First-principles data

formula  space group  case  functional  remark  result
monoclinic ScSbSe2S  Pm  -  rVV10  -  mean electron mass 0.73 electron masses
Heusler HfPd2Sn  Fm-3m  -  optB86b-vdW  -  density of states within about 0.2 eV of the Fermi level 0.408 states/eV per atom; mean Fermi velocity 5.301 10⁵ m/s
tetragonal Sr8PtBi5  I-4  point defect V_{Sr}^0 (9-fold site), vs. pure elements, 28 atoms/cell  r2SCAN+SOC  doubtful: it includes the strain energy of another functional's geometry  defect formation energy 3.0 eV
trigonal Pd2Ni2AgIn5  P3m1  (11-20) surface, 4.4-Å-thick slab  PBEsol  -  calculated band gap 0.0 eV
Ti8Sn  I4/mmm  neutral Sn-on-Ti antisite (next to 1 Sn and 11 Ti), 27-atom cell, Ti-rich  r2SCAN  -  defect formation energy 0.3 eV
cubic V4CoOs3  Im-3m  -  r2SCAN  doubtful  transverse speed of sound in a polycrystal 3.231 km/s; elastic Debye temperature 452.7 K
orthorhombic V2O5  Pmmn  point defect Mg_{V}, Mg doping level: 25%  r2SCAN  -  mean distance from the doped site to its 5 nearest neighbours 2.106 Å; change in volume per atom 8.208 %
Mg2La3Ga9  C2/m  neutral Mg interstitial, 28-atom cell  optPBE-vdW  -  density of states within about 0.4 eV of the Fermi level 0.348 states/eV per atom
C49-TiSi2  -  (1 1 0) surface, 13.6-Å-thick slab  HSE06  -  density of states within about 0.2 eV of the Fermi level 0.215 states/eV per atom
tetragonal CsRbNbCl4Br2  I-4m2  -  vdW-DF-cx  -  volume 29 Å³ per atom
KLi2AcBi2  P-3m1  (11-20) surface, 4.9 Å film  PET-OMat-S (machine-learned potential)  -  surface energy 0.4 J/m²
CrVO4-type InPO4  Cmcm  point defect Pb_{In}, sublattice concentration 1/8  SCAN+rVV10  -  net spin moment of the cell 1 μB; largest spin moment on one atom 0.309 μB
GaAl6BN8  P-4m2  -  r2SCAN  -  calculated widest gap near the Fermi level 3.835 eV; calculated gap between filled and empty levels 3.835 eV
Li5CaZn5Sn  Cm  -  PBEsol  doubtful: the cell and its end members may not have kept one structure  energy of mixing from Ca6Zn5Sn and Li6Zn5Sn in the Immm structure 39.02 meV/atom
tetragonal Sc5In4Ga  P4/mmm  (1 1 0) surface, 9.0-Å-thick slab  SevenNet-0 (machine-learned potential)  -  surface energy 0.9 J/m²
monoclinic ZrTi3Ge3Si5  P2  -  r2SCAN+D3(BJ)  -  density of states within about 0.4 eV of the Fermi level 0.344 states/eV per atom
Sn2PtS4Se2  -  point defect V_{Sn}^0 (next to 3 S and 3 Se) in a sheet, vs. pure elements, 27 atoms/cell  HSE06  -  defect formation energy 3.4 eV
orthorhombic TaNbPt4Al10  Cmmm  -  MS0  -  volume 15 Å³ per atom
cubic Ca4H7F  P-43m  -  r2SCAN  -  onset of strong absorption (10 per μm) 4.267 eV; reflectance at 589 nm 10.15 %; refractive index at 589 nm 1.933; extinction coefficient at 589 nm 0.064; refractive index at 193 nm 1.653; extinction coefficient at 193 nm 0.679
monoclinic Pd8Al2Sb  C2/m  (1 0 0) surface, 13.2-Å-thick slab  SG4  doubtful: it includes the strain energy of another functional's geometry  surface energy 1.8 J/m²
HgZn3S3Te  P3m1  (11-20) surface, 6.0 Å film  r2SCAN  -  surface energy 0.3 J/m²
tetragonal Ti5AlPb2  I4/mcm  -  r2SCAN+SOC  doubtful: it includes the strain energy of another functional's geometry  energy of formation -0.3 eV per atom
tetragonal TiGa2  I4_1/amd  (0 0 1) surface, 18.1-Å-thick slab  PBEsol  -  surface energy 1.5 J/m²
triclinic TaNb5As2P4  P1  point defect As_{Nb}^0 (site 5 of 5), vs. pure elements, 48 atoms/cell  HSE06  doubtful: it includes the strain energy of another functional's geometry  defect formation energy 4.7 eV
orthorhombic TiW2NbO8  Cmm2  (0 1 0) surface, 6.9-Å-thick slab  HSE06  doubtful: it includes the strain energy of another functional's geometry  surface energy 1.1 J/m²
rhombohedral InGa3BP5  R3m  -  r2SCAN+SOC  -  hole mass (harmonic mean over directions) 0.282 m_e
tolbachite (CuCl2)  C2/m  ultrathin sheet, 5 ML  rev-vdW-DF2  -  net moment 0.3 μB per atom
monoclinic SnGe8C  Cm  point defect V_{Ge}^0 (site 5 of 8), cell size N_atoms = 30  r2SCAN  -  largest shift of a host atom 2.116 Å
rhombohedral Sn3SiGe  R3m  -  r2SCAN  -  volume 29 Å³ per atom
monoclinic K2RuBr6  C2/m  -  BLYP  -  density of states within about 0.2 eV of the Fermi level 0.659 states/eV per atom; spin polarisation near the Fermi level -99.99 %; largest spin moment on one atom 1.290 μB
LiNbO3-type ZnPbO3  R3c  point defect V_{Pb}^0, cell size N_atoms = 40  PBEsol+D3  -  net spin moment of the cell 3.999 μB; largest spin moment on one atom 0.649 μB
wurtzite BP  -  (10-10) surface, 8.3-Å-thick slab  LDA  -  electron affinity 4.7 eV